We ran DFT (r2SCAN) on a substitutional bromine impurity at the nitrogen site in Th3P4-type Zr₃N₄ (1-in-16 replacement) and found that its substitution energy is 5.41 eV.

When a substitutional platinum impurity at the copper site in Ti₂Ta₂Ru₃Cu (R3m, No. 160) (1-in-4 replacement) is calculated with PET-OMat-S (machine-learned potential), the substitution energy is -1.06 eV.

When a substitutional yttrium impurity at the zirconium site (site 2 of 3) in Zr₃TiSb₂As₂ (P3m1, No. 156) (1-in-12 replacement) is calculated with r2SCAN+SOC (remark: doubtful: it includes the strain energy of another functional's geometry), the substitution energy is -0.51 eV.

We ran DFT (r2SCAN) on a substitutional silver impurity at the zirconium site in rock-salt ZrC (1-in-16 replacement) and found that its substitution energy is 7.24 eV.

We ran DFT (r2SCAN) on Ba substituting for Lu in LiLuC2O6 (R-3) (1 in 4) and found that its substitution energy is 3.98 eV.

We ran DFT-PBEsol on Co substituting for Ni (next to 8 Ni and 4 Pt) in FePt3Ni12 (Fmmm) (1 in 24) and found that its substitution energy is 0.03 eV.

When a substitutional barium impurity at the calcium site in CaMgSc₄O₈ (R3m, No. 160) (1-in-4 replacement) is calculated with DFT (r2SCAN), the substitution energy is 3.34 eV.

When a substitutional arsenic impurity at the germanium site (site 1 of 2) in SrGe₂ (R3̄m, No. 166) (1-in-16 replacement) is calculated with DFT (LDA) (remark: doubtful: it includes the strain energy of another functional's geometry), the substitution energy is -0.18 eV.